First-principles data

[DFT-r2SCAN] Au4Ti (I4/m, tetragonal), (110) face, film thickness 4.6 Å: calculated energy gap = 0.00 eV
[DFT-PBEsol] N3Sc2Y (P-3m1, trigonal): calculated energy gap = 0.00 eV